Within r²SCAN-D4//ωB97X-D3(BJ), the gas-phase dissociative electron attachment e⁻ + SiF2(OEt) → SiF(OEt) + F⁻ (remark: not checked against measurements) is found to have a thermodynamic energy threshold E_thr at 0 K of 1.48 eV.
Within PBE0-D3(BJ)//ωB97X-D3(BJ), the gas-phase ion-pair formation e⁻ + B(allyl)Me2 → BMe2⁺ + allyl⁻ + e⁻ (remark: not checked against measurements) is found to have a thermodynamic energy threshold E_thr at 0 K of 9.23 eV.
Within CCSD(T)//ωB97X-D3(BJ), the gas-phase ion-pair formation e⁻ + InMe2(NHMe) → InMe(NHMe)⁺ + CH3⁻ + e⁻ (remark: not checked against measurements) is found to have a thermodynamic energy threshold E_thr at 0 K of 8.86 eV.
the gas-phase electron-impact dissociative ionization OsCl + e⁻ → Cl⁺ + Os + 2e⁻ was studied in CCSD(T)//ωB97X-D3(BJ) (remark: not checked against measurements; includes a large, rough spin-orbit shift), where its thermodynamic energy threshold E_thr at 0 K equals 16.28 eV.
the gas-phase dissociative electron attachment e⁻ + MoMeF3 → MoF3⁻ + CH3 was studied in r²SCAN-D4//ωB97X-D3(BJ) (remark: not checked against measurements; a ground state's spin is unsure), where its thermodynamic energy threshold E_thr at 0 K equals 1.09 eV.
Within CCSD(T)//ωB97X-D3(BJ), the gas-phase dissociative ionization e⁻ + Ru(CO)2(CNMe) → Ru(CO)2 + CNMe⁺ + 2 e⁻ (CNMe: methyl isocyanide) (remark: not checked against measurements) is found to have a thermodynamic energy threshold E_thr at 0 K of 13.14 eV.
Within B2GP-PLYP-D3(BJ)//ωB97X-D3(BJ), the gas-phase dissociative ionization e⁻ + InCl(OiPr) → In(OiPr)⁺ + Cl + 2 e⁻ (remark: not checked against measurements) is found to have a thermodynamic energy threshold E_thr at 0 K of 10.22 eV.
Within PBE0-D3(BJ)//ωB97X-D3(BJ), the gas-phase dissociative electron attachment e⁻ + GaHMe2 → GaMe2⁻ + H (remark: not checked against measurements) is found to have a thermodynamic energy threshold E_thr at 0 K of 2.40 eV.
the gas-phase electron-impact dissociative ionization B(SiH₃)₂ + e⁻ → SiH₃⁺ + B(SiH₃) + 2e⁻ was studied in r²SCAN-D4//ωB97X-D3(BJ) (remark: not checked against measurements; a structure keeps a stray imaginary mode), where its thermodynamic energy threshold E_thr at 0 K equals 11.73 eV.
Within PBE0-D3(BJ)//ωB97X-D3(BJ), the gas-phase dissociative electron attachment e⁻ + HfFCl3 → HfCl3 + F⁻ (remark: not checked against measurements) is found to have a thermodynamic energy threshold E_thr at 0 K of 3.49 eV.
the reaction RuH₂Cl₂(g) + e⁻ → RuH₂Cl⁺(g, rearranged) + Cl⁻(g) + e⁻ was studied in CCSD(T)//ωB97X-D3(BJ) (remark: not checked against measurements; a ground state's spin is unsure), where its thermodynamic energy threshold E_thr at 0 K equals 8.45 eV.
the electron-induced heterolytic cleavage SbBr₃ → SbBr₂⁺ + Br⁻ in the gas phase was studied in CCSD(T)//ωB97X-D3(BJ) (remark: not checked against measurements), where its thermodynamic energy threshold E_thr at 0 K equals 7.52 eV.
the gas-phase dissociative ionization e⁻ + FeCp(SiH3)(CO)2 → FeCp(CO)2 + SiH3⁺ + 2 e⁻ was studied in PBE0-D3(BJ)//ωB97X-D3(BJ) (remark: not checked against measurements; the double hybrid and the other functionals disagree), where its thermodynamic energy threshold E_thr at 0 K equals 10.63 eV.
Within ωB97M-V//ωB97X-D3(BJ), the gas-phase dissociative ionization e⁻ + GaH3(OMe2) → GaH2(OMe2) + H⁺ + 2 e⁻ (remark: not checked against measurements) is found to have a thermodynamic energy threshold E_thr at 0 K of 16.98 eV.
the gas-phase dissociative electron attachment e⁻ + Te(vinyl) → Te⁻ + C2H3 was studied in CCSD(T)//ωB97X-D3(BJ) (remark: not checked against measurements), where its thermodynamic energy threshold E_thr at 0 K equals 0.72 eV.
Within PBE0-D3(BJ)//ωB97X-D3(BJ), the gas-phase dissociative electron attachment e⁻ + SnF4(AsH3) → SnF4⁻ + AsH3 (remark: not checked against measurements) is found to have a thermodynamic energy threshold E_thr at 0 K of -2.01 eV.
Within r²SCAN-D4//ωB97X-D3(BJ), the gas-phase ion-pair formation e⁻ + GeMeEt → GeEt⁺ + CH3⁻ + e⁻ (remark: not checked against measurements) is found to have a thermodynamic energy threshold E_thr at 0 K of 9.56 eV.
Within r²SCAN-D4//ωB97X-D3(BJ), the electron-induced heterolytic cleavage SiCl(OH) → Si(OH)⁺ + Cl⁻ in the gas phase (remark: not checked against measurements) is found to have a thermodynamic energy threshold E_thr at 0 K of 7.86 eV.
the gas-phase dissociative electron attachment e⁻ + HiPr-amd → CH3CHNHC(CH3)NCH(CH3)2⁻ + CH3 (parent molecule: N,N'-diisopropylacetamidine) was studied in PBE0-D3(BJ)//ωB97X-D3(BJ) (remark: not checked against measurements), where its thermodynamic energy threshold E_thr at 0 K equals 3.27 eV.
the dissociative attachment process e + SnH₃I → H + SnH₂I⁻ in the gas phase was studied in CCSD(T)//ωB97X-D3(BJ) (remark: not checked against measurements), where its thermodynamic energy threshold E_thr at 0 K equals 0.40 eV.
the gas-phase dissociative ionization e⁻ + BCl2(NEtMe) → BCl2⁺ + NEtMe + 2 e⁻ was studied in CCSD(T)//ωB97X-D3(BJ) (remark: not checked against measurements), where its thermodynamic energy threshold E_thr at 0 K equals 12.73 eV.
the gas-phase electron-impact dissociative ionization MoBr₂(CO) + e⁻ → Br⁺ + MoBr(CO) + 2e⁻ was studied in B2GP-PLYP-D3(BJ)//ωB97X-D3(BJ) (remark: not checked against measurements), where its thermodynamic energy threshold E_thr at 0 K equals 14.71 eV.
the gas-phase dissociative electron attachment e⁻ + CrO2H(OiPr) → Cr(O)H(OiPr)⁻ + O was studied in ωB97M-V//ωB97X-D3(BJ) (remark: not checked against measurements; the double hybrid and the other functionals disagree), where its thermodynamic energy threshold E_thr at 0 K equals 2.59 eV.
the gas-phase dissociative electron attachment e⁻ + SnMe2I2 → SnMeI2 + CH3⁻ was studied in r²SCAN-D4//ωB97X-D3(BJ) (remark: not checked against measurements), where its thermodynamic energy threshold E_thr at 0 K equals 2.60 eV.
the gas-phase DEA channel CF₃OCHF₂ + e⁻ → CHF₂O + CF₃⁻ (parent molecule: difluoromethyl trifluoromethyl ether) was studied in PBE0-D3(BJ)//ωB97X-D3(BJ) (remark: not checked against measurements), where its thermodynamic energy threshold E_thr at 0 K equals 2.72 eV.
Within r²SCAN-D4//ωB97X-D3(BJ), the gas-phase ion-pair formation e⁻ + Si(nBu)F2 → SiF2⁻ + nBu⁺ (rearranged) + e⁻ (remark: not checked against measurements) is found to have a thermodynamic energy threshold E_thr at 0 K of 8.37 eV.
Within B2GP-PLYP-D3(BJ)//ωB97X-D3(BJ), the reaction AlH₂(SiH₃)(g) + e⁻ → AlH₂⁺(g) + SiH₃(g) + 2e⁻ (remark: not checked against measurements) is found to have a thermodynamic energy threshold E_thr at 0 K of 9.98 eV.
Within PBE0-D3(BJ)//ωB97X-D3(BJ), the gas-phase electron-impact dissociative ionization La(OH)₂ + e⁻ → OH⁺ + La(OH) + 2e⁻ (remark: not checked against measurements) is found to have a thermodynamic energy threshold E_thr at 0 K of 18.07 eV.
the gas-phase dissociative ionization e⁻ + Co(CO)2(NO)(OH2) → Co(CO)2(NO) + H2O⁺ + 2 e⁻ was studied in ωB97M-V//ωB97X-D3(BJ) (remark: not checked against measurements; spin-contaminated), where its thermodynamic energy threshold E_thr at 0 K equals 13.01 eV.
Within r²SCAN-D4//ωB97X-D3(BJ), the gas-phase electron-impact dissociative ionization Ge(SiH₃)₄ + e⁻ → SiH₃⁺ + Ge(SiH₃)₃ + 2e⁻ (remark: not checked against measurements) is found to have a thermodynamic energy threshold E_thr at 0 K of 11.13 eV.
Within ωB97M-V//ωB97X-D3(BJ), the gas-phase dissociative ionization e⁻ + CuCp(NH3) → CuCp + NH3⁺ + 2 e⁻ (remark: not checked against measurements) is found to have a thermodynamic energy threshold E_thr at 0 K of 11.53 eV.
the gas-phase dissociative ionization e⁻ + YMe2(OH) → YMe(OH) + CH3⁺ + 2 e⁻ was studied in CCSD(T)//ωB97X-D3(BJ) (remark: not checked against measurements), where its thermodynamic energy threshold E_thr at 0 K equals 12.58 eV.